{"compound": "C54 TiGe2", "space_group": "Fddd", "system": "(001) surface, 11.0 Å film", "method": "DFT-PBE", "γ_surf [J/m^2]": 1.5}
{"compound": "RuAsP", "space_group": "Pmn2_1", "system": "(100) slab, 4.4-Å-thick slab", "method": "DFT (LDA)", "remark": "doubtful: it includes the strain energy of another functional's geometry", "γ_surf [J/m^2]": 1.9}
{"compound": "ordered W0.5Mo0.5Si2", "space_group": "C2/m", "system": "(100) slab, 11.7-Å-thick slab", "method": "DFT-PBEsol", "γ_surf [J/m^2]": 2.7}
{"compound": "cubic BAs", "space_group": "F-43m", "system": "(110) surface, 15.2 Å film", "method": "PET-MAD-S 1.6 (machine-learned potential)", "γ_surf [J/m^2]": 1.6}
{"compound": "ordered Zn0.5Hg0.5Te", "space_group": "R3m", "system": "(11-20) slab, 11.3-Å-thick slab", "method": "PBEsol+U", "remark": "doubtful: it includes the strain energy of another functional's geometry", "γ_surf [J/m^2]": 0.2}
{"compound": "yuanjiangite (SnAu)", "system": "(11-20) slab, 4.3-Å-thick slab", "method": "DFT (LDA)", "γ_surf [J/m^2]": 0.8}
{"compound": "Nb2Cr2CN", "space_group": "P4mm", "system": "(110) surface, 4.3 Å film", "method": "DFT-r2SCAN", "remark": "doubtful", "γ_surf [J/m^2]": 2.1}
{"compound": "wurtzite cadmium selenide", "system": "(10-10) slab, 15.2-Å-thick slab", "method": "PET-MAD-S 1.6 (machine-learned potential)", "γ_surf [J/m^2]": 0.3}
{"compound": "SnFe3", "space_group": "Fm-3m", "system": "(110) slab, 6.3-Å-thick slab", "method": "CHGNet 0.3.0 (machine-learned potential)", "γ_surf [J/m^2]": 0.8}
{"compound": "HgCdSSe", "space_group": "P3m1", "system": "(11-20) slab, 6.3-Å-thick slab", "method": "revPBE", "remark": "doubtful: it includes the strain energy of another functional's geometry", "γ_surf [J/m^2]": 0.2}
{"compound": "rutile vanadium dioxide", "space_group": "P4_2/mnm", "system": "(100) slab, 11.5-Å-thick slab", "method": "PET-OMat-S (machine-learned potential)", "γ_surf [J/m^2]": 1.0}
{"compound": "Au2Mn", "space_group": "I4/mmm", "system": "(001) slab, 13.0-Å-thick slab", "method": "DFT-PBEsol", "γ_surf [J/m^2]": 1.6}
{"compound": "Mo2ZrHfC4", "space_group": "C2/m", "system": "(010) slab, 4.7-Å-thick slab", "method": "DFT-PBEsol", "γ_surf [J/m^2]": 3.1}
{"compound": "tetragonal zirconium trialuminide", "system": "(100) slab, 8.0-Å-thick slab", "method": "DFT-r2SCAN", "remark": "doubtful: it includes the strain energy of another functional's geometry", "γ_surf [J/m^2]": 1.8}
{"compound": "GaNiPdAs", "space_group": "Pmn2_1", "system": "(010) slab, 16.9-Å-thick slab", "method": "r²SCAN+rVV10", "γ_surf [J/m^2]": 1.6}
{"compound": "beta-brass (ZnCu)", "space_group": "Pm-3m", "system": "(110) slab, 6.2-Å-thick slab", "method": "DFT-PBE", "remark": "doubtful: it includes the strain energy of another functional's geometry", "γ_surf [J/m^2]": 1.5}